Calculated properties

[HSE06 on r²SCAN geometries] cubic Si in #227, substitutional Pt on the Si site at the 90° Shockley partial dislocation, Burgers vector 1/6⟨112⟩, line along ⟨110⟩, glide plane (111), core structure: glide set, with the double-period reconstruction, one defect per 15.4 Å of line (remark: not checked against measurements): charge transition level ε(0/-1) in the bulk, relative to the VBM = 0.88 eV
[HSE06 on r²SCAN geometries] cubic gallium arsenide (GaAs) in #216, substitutional Cr on the Ga site at the Ga-core 90° Shockley partial, Burgers vector 1/6⟨112⟩, line along ⟨110⟩, glide plane (111), core structure: glide set, with the double-period reconstruction, one defect per 16.0 Å of line (remark: not checked against measurements; includes the potential of a charged line, which depends on the cell): ε(+1/-1) − E_VBM,bulk at the core = 0.78 eV
[r²SCAN] hexagonal SiC in #186, In_Si at the C-core 90° Shockley partial in the basal plane, 4H polytype, Burgers vector 1/3⟨1-100⟩, line along ⟨11-20⟩, glide plane (0001), core structure: glide set, with the double-period reconstruction, one defect per 12.3 Å of line (remark: not checked against measurements): charge transition level ε(0/-1) in the bulk, relative to the VBM = 0.22 eV
[r²SCAN] InP in F-43m, Ge on P's site at the P core of the 30° Shockley partial, Burgers vector 1/6⟨112⟩, line along ⟨110⟩, glide plane (111), core structure: glide set, with its core atoms paired along the line, one defect per 16.7 Å of line (remark: not checked against measurements): charge transition level ε(0/-1) in the bulk, relative to the VBM = 0.12 eV
[r²SCAN] hexagonal aluminum nitride (AlN) in #186, In substituting for Al at a mixed (a+c) threading dislocation, Burgers vector 1/3⟨11-23⟩, line along [0001], glide plane (1-100), lowest core structure found, one defect per 10.0 Å of line (remark: not checked against measurements): ε(0/-1) − E_VBM,bulk at the core = 3.02 eV, ε(-1/-2) − E_VBM,bulk at the core = 3.05 eV
[r²SCAN] GaN in P63mc, interstitial H at the threading edge (a-type) dislocation, Burgers vector 1/3⟨11-20⟩, line along [0001], glide plane (1-100), core structure: 5/7 ring, one defect per 10.4 Å of line (remark: not checked against measurements): ε(0/-1) − E_VBM,bulk at the core = 1.58 eV, charge transition level ε(+1/-1) in the bulk, relative to the VBM = 2.22 eV
[r²SCAN] cubic Ge in #227, interstitial chlorine atom at a 90° Shockley partial dislocation, Burgers vector 1/6⟨112⟩, line along ⟨110⟩, glide plane (111), core structure: glide set, with the double-period reconstruction, one defect per 16.1 Å of line (remark: not checked against measurements): ε(+1/-1) − E_VBM,bulk at the core = 0.18 eV